Calculated properties

[HISS + one-dimensional multiphonon theory with HSE06 coupling] ferroelectric orthorhombic HfO₂, W_{Hf} defect, spin magnetic moments of 1 and 2 μB in charge states +1 and 0, respectively (remark: other routes probably dominate; such values missed their lab check badly, and real capture can be far faster): electron capture cross-section σn at 300 K via direct multiphonon emission, defect charge q = +1 before capture = 9.7e-23 cm²
[HSE06 + one-dimensional multiphonon theory] diamond cubic Si (space group Fd-3m), C on Si's site next to Sb on Si's site, net spin 1 μB at charge 0 and 0 μB at charge -1 (remark: such values missed their lab check badly, and real capture can be far faster): electron capture cross-section σn at 300 K via direct multiphonon emission, defect charge q = 0 before capture = 4.1e-15 cm², electron capture cross-section σn at 150 K via direct multiphonon emission, defect charge q = 0 before capture = 2.8e-15 cm², electron capture cross-section σn at 450 K via direct multiphonon emission, defect charge q = 0 before capture = 4.2e-15 cm², Cn (300 K, direct multiphonon capture, defect charge q = 0 before capture) = 8.6e-08 cm³/s, activation energy of the electron capture cross-section near 300 K, charge state 0 = 0.01 eV
[HISS + one-dimensional multiphonon theory with HSE06 coupling] 4H-CSi, (V_{C}–F_{C}) defect complex, C_k–C_k site pair, M(q = +2) = 1 μ_B, M(q = +1) = 0 μ_B, with the q = +1 state metastable (remark: such values missed their lab check badly, and real capture can be far faster): direct nonradiative multiphonon hole capture cross section at T = 300 K, initial charge state +1 = 2.1e-22 cm²
[HSE06 + one-dimensional multiphonon theory] Ge, (In_{Ge}–Ga_{Ge}) defect complex, spin magnetic moments of 0 and 1 μB in charge states 0 and -1, respectively (remark: the pair isn't bound at some charges; from an extrapolated curve; other routes probably dominate; such values missed their lab check badly, and real capture can be far faster): electron capture cross-section σn at 300 K via direct multiphonon emission, defect charge q = 0 before capture = 1.4e-18 cm², electron capture cross-section σn at 150 K via direct multiphonon emission, defect charge q = 0 before capture = 6.3e-21 cm², electron capture cross-section σn at 450 K via direct multiphonon emission, defect charge q = 0 before capture = 1.4e-17 cm², Cn (300 K, direct multiphonon capture, defect charge q = 0 before capture) = 3.5e-11 cm³/s, activation energy of the electron capture cross-section near 300 K, charge state 0 = 0.17 eV
[DD-r2SCAN + one-dimensional multiphonon theory with HSE06 coupling] alpha-quartz GeO2 (space group P3121), F on O's site, net spin 0 μB at charge +1 and 1 μB at charge 0 (remark: one charge is never the lowest (negative U); one vibration describes it poorly; from an extrapolated curve; other routes probably dominate; near or past the s-wave limit, so it only shows fast capture; such values missed their lab check badly, and real capture can be far faster): electron capture cross-section σn at 300 K via direct multiphonon emission, defect charge q = +1 before capture = 1.9e-12 cm²
[r2SCAN + one-dimensional multiphonon theory with HSE06 coupling] anatase O₂Ti, Ni_{Ti} defect, spin magnetic moments of 0 and 1 μB in charge states 0 and -1, respectively (remark: the same atoms are lower as another defect; other routes probably dominate; such values missed their lab check badly, and real capture can be far faster): electron capture cross-section σn at 300 K via direct multiphonon emission, defect charge q = 0 before capture = 1.5e-21 cm²
[DD-r2SCAN + one-dimensional multiphonon theory with HSE06 coupling] HfO₄Zr (space group Pc), (Hᵢ–V_{O}) defect complex, at an O site coordinated by 2 Hf and 2 Zr (mean distance 2.19 Å), magnetic moment 1 μB in charge state 0 and 0 μB in charge state -1, metastable configuration in charge state 0 (remark: one charge is never the lowest (negative U); one vibration describes it poorly; from an extrapolated curve; near or past the s-wave limit, so it only shows fast capture; such values missed their lab check badly, and real capture can be far faster): electron capture cross-section σn at 300 K via direct multiphonon emission, defect charge q = 0 before capture = 6.4e-14 cm²
[HSE06 + one-dimensional multiphonon theory] AlN, (V_{Al}–Mg_{Al}) defect complex, spin magnetic moments of 2 and 3 μB in charge states 0 and -1, respectively (remark: the spin is unsure; may be a broken-symmetry spin state; other routes probably dominate; such values missed their lab check badly, and real capture can be far faster): direct nonradiative multiphonon hole capture cross section at T = 300 K, initial charge state -1 = 1.2e-17 cm², direct nonradiative multiphonon hole capture cross section at T = 150 K, initial charge state -1 = 1.3e-17 cm², direct nonradiative multiphonon hole capture cross section at T = 450 K, initial charge state -1 = 1.7e-17 cm², Cp (300 K, direct multiphonon capture, defect charge q = -1 before capture) = 1.1e-10 cm³/s, apparent activation energy Eσ for hole capture at charge -1, from the cross-section near 300 K = 0.01 eV
[DD-r2SCAN + one-dimensional multiphonon theory with HSE06 coupling] monoclinic ZrO2 (space group P21/c), Tc on Zr's site, net spin 0 μB at charge +3 and 1 μB at charge +2 (remark: the host also self-traps holes; other routes probably dominate; the repulsion is overstated; such values missed their lab check badly, and real capture can be far faster): direct nonradiative multiphonon hole capture cross section at T = 300 K, initial charge state +2 = 1.4e-21 cm²
[HSE06 + one-dimensional multiphonon theory] β-Ga₂O₃, (Hᵢ–S_{O}) defect complex, oxygen site having 3 gallium neighbours, mean distance 1.91 Å, excess of spin-up over spin-down worth 1 μB at charge +2 and 0 μB at charge +1 (remark: one charge is never the lowest (negative U); the pair isn't bound at some charges; from an extrapolated curve; other routes probably dominate; such values missed their lab check badly, and real capture can be far faster): electron capture cross-section σn at 300 K via direct multiphonon emission, defect charge q = +2 before capture = 2.7e-24 cm², electron capture cross-section σn at 450 K via direct multiphonon emission, defect charge q = +2 before capture = 1.1e-22 cm², Cn (300 K, direct multiphonon capture, defect charge q = +2 before capture) = 6.1e-17 cm³/s, activation energy of the electron capture cross-section near 300 K, charge state +2 = 0.22 eV
[DD-r2SCAN + one-dimensional multiphonon theory with HSE06 coupling] OZn, (V_{O}–Na_{Zn}) defect complex, spin magnetic moments of 0 and 1 μB in charge states +1 and 0, respectively (remark: one charge is never the lowest (negative U); such values missed their lab check badly, and real capture can be far faster): direct nonradiative multiphonon hole capture cross section at T = 300 K, initial charge state 0 = 2.9e-22 cm²
[DD-r2SCAN + one-dimensional multiphonon theory with HSE06 coupling] zinc blende GeSi (space group F4̄3m), (V_{Si}–P_{Si}) defect complex, ordered alloy, total magnetic moment 2 μB for q = -1 and 1 μB for q = -2 (remark: the same atoms are lower as another defect; the spin is unsure; from an extrapolated curve; other routes probably dominate; such values missed their lab check badly, and real capture can be far faster): direct nonradiative multiphonon hole capture cross section at T = 300 K, initial charge state -2 = 1.7e-23 cm²
[r2SCAN + one-dimensional multiphonon theory with HSE06 coupling] α-Al2O3 (space group R-3c), Bi on Al's site, net spin 1 μB at charge +1 and 0 μB at charge 0 (remark: such values missed their lab check badly, and real capture can be far faster): direct nonradiative multiphonon hole capture cross section at T = 300 K, initial charge state 0 = 1.7e-17 cm²
[r2SCAN + one-dimensional multiphonon theory with HSE06 coupling] α-quartz O₂Si (space group P3₂21), (Hᵢ–F_{O}) defect complex, net magnetization 0 μB (q = +2), 1 μB (q = +1), metastable geometry for q = +1 (remark: one charge is never the lowest (negative U); the pair isn't bound at some charges; the carrier changes its orbital on the way; one vibration describes it poorly; from an extrapolated curve; near or past the s-wave limit, so it only shows fast capture; such values missed their lab check badly, and real capture can be far faster): electron capture cross-section σn at 300 K via direct multiphonon emission, defect charge q = +2 before capture = 1e-12 cm²
[HISS + one-dimensional multiphonon theory with HSE06 coupling] bixbyite In2O3 (space group Ia-3), interstitial F, net spin 2 μB at charge +1 and 1 μB at charge 0 (remark: the same atoms are lower as another defect; other routes probably dominate; such values missed their lab check badly, and real capture can be far faster): electron capture cross-section σn at 300 K via direct multiphonon emission, defect charge q = +1 before capture = 1.8e-20 cm²
[DD-r2SCAN + one-dimensional multiphonon theory with HSE06 coupling] MgO (space group Fm-3m), Cu on Mg's site, net spin 2 μB at charge +1 and 1 μB at charge 0 (remark: other routes probably dominate; such values missed their lab check badly, and real capture can be far faster): direct nonradiative multiphonon hole capture cross section at T = 300 K, initial charge state 0 = 6.6e-21 cm²
[r2SCAN + one-dimensional multiphonon theory with HSE06 coupling] AsGa, (V_{Ga}–C_{As}) defect complex, spin magnetic moments of 2 and 1 μB in charge states -2 and -3, respectively (remark: the pair isn't bound at some charges; from an extrapolated curve; other routes probably dominate; such values missed their lab check badly, and real capture can be far faster): direct nonradiative multiphonon hole capture cross section at T = 300 K, initial charge state -3 = 3.4e-20 cm²
[r2SCAN + one-dimensional multiphonon theory with HSE06 coupling] wurtzite GaN (space group P63mc), Be on Ga's site next to Ca on Ga's site, net spin 1 μB at charge -1 and 0 μB at charge -2 (remark: the pair isn't bound at some charges; from an extrapolated curve; other routes probably dominate; such values missed their lab check badly, and real capture can be far faster): direct nonradiative multiphonon hole capture cross section at T = 300 K, initial charge state -2 = 7.6e-15 cm²
[DD-r2SCAN + one-dimensional multiphonon theory with HSE06 coupling] C (space group Fd3̄m), (Mg_{C}–Ge_{C}) defect complex, spin magnetic moments of 0 and 1 μB in charge states 0 and -1, respectively (remark: it has rearranged away from the named sites; the carrier changes its orbital on the way; from an extrapolated curve; such values missed their lab check badly, and real capture can be far faster): electron capture cross-section σn at 300 K via direct multiphonon emission, defect charge q = 0 before capture = 1.8e-16 cm²
[r2SCAN + one-dimensional multiphonon theory with HSE06 coupling] GaP, Sn_{P} defect, spin magnetic moments of 1 and 0 μB in charge states 0 and -1, respectively (remark: from an extrapolated curve; other routes probably dominate; such values missed their lab check badly, and real capture can be far faster): direct nonradiative multiphonon hole capture cross section at T = 300 K, initial charge state -1 = 1.4e-14 cm²
[HSE06 + one-dimensional multiphonon theory] InGaZnO4 (space group P2/m), W on In's site next to interstitial F, with its cations ordered, on the In site with 6 O neighbours at a mean 2.19 Å, net spin 0 μB at charge +2 and 1 μB at charge +1, in a metastable form at charge +1 (remark: such values missed their lab check badly, and real capture can be far faster): electron capture cross-section σn at 300 K via direct multiphonon emission, defect charge q = +2 before capture = 4e-14 cm², electron capture cross-section σn at 450 K via direct multiphonon emission, defect charge q = +2 before capture = 3.1e-14 cm², Cn (300 K, direct multiphonon capture, defect charge q = +2 before capture) = 9.3e-07 cm³/s, activation energy of the electron capture cross-section near 300 K, charge state +2 = -0.01 eV, direct nonradiative multiphonon hole capture cross section at T = 300 K, initial charge state +1 = 1.2e-24 cm², direct nonradiative multiphonon hole capture cross section at T = 450 K, initial charge state +1 = 3.2e-23 cm²
[HSE06 + one-dimensional multiphonon theory] tetragonal SrTiO3 (space group I4/mcm), Tc on Ti's site, net spin 0 μB at charge +3 and 1 μB at charge +2 (remark: the carrier changes its orbital on the way; depends on the cell's size; may include a distortion of the host itself; other routes probably dominate; such values missed their lab check badly, and real capture can be far faster): direct nonradiative multiphonon hole capture cross section at T = 300 K, initial charge state +2 = 2e-17 cm², direct nonradiative multiphonon hole capture cross section at T = 150 K, initial charge state +2 = 2.1e-17 cm², direct nonradiative multiphonon hole capture cross section at T = 450 K, initial charge state +2 = 1.9e-17 cm², Cp (300 K, direct multiphonon capture, defect charge q = +2 before capture) = 1.3e-10 cm³/s, apparent activation energy Eσ for hole capture at charge +2, from the cross-section near 300 K = 0.00 eV
[DD-r2SCAN + one-dimensional multiphonon theory with HSE06 coupling] hexagonal La₂O₃, C_{O} defect, net magnetization 0 μB (q = +4), 1 μB (q = +3), metastable geometry for q = +3 (remark: it has rearranged away from the named sites; one charge is never the lowest (negative U); from an extrapolated curve; depends on where the coupling is taken; such values missed their lab check badly, and real capture can be far faster): electron capture cross-section σn at 300 K via direct multiphonon emission, defect charge q = +4 before capture = 6e-17 cm²
[r2SCAN + one-dimensional multiphonon theory with HSE06 coupling] cuprite Cu₂O, Hᵢ defect, net magnetization 1 μB (q = 0), 0 μB (q = -1), metastable geometry for q = -1 (remark: one charge would lose its carrier to a band; such values missed their lab check badly, and real capture can be far faster): electron capture cross-section σn at 300 K via direct multiphonon emission, defect charge q = 0 before capture = 7.9e-21 cm²
[HSE06 + one-dimensional multiphonon theory] GaSb, Sb_{Ga} defect, spin magnetic moments of 1 and 0 μB in charge states +1 and 0, respectively (remark: such values missed their lab check badly, and real capture can be far faster): electron capture cross-section σn at 300 K via direct multiphonon emission, defect charge q = +1 before capture = 3.3e-14 cm², electron capture cross-section σn at 150 K via direct multiphonon emission, defect charge q = +1 before capture = 5.5e-14 cm², electron capture cross-section σn at 450 K via direct multiphonon emission, defect charge q = +1 before capture = 2.3e-14 cm², Cn (300 K, direct multiphonon capture, defect charge q = +1 before capture) = 2.1e-06 cm³/s, activation energy of the electron capture cross-section near 300 K, charge state +1 = -0.02 eV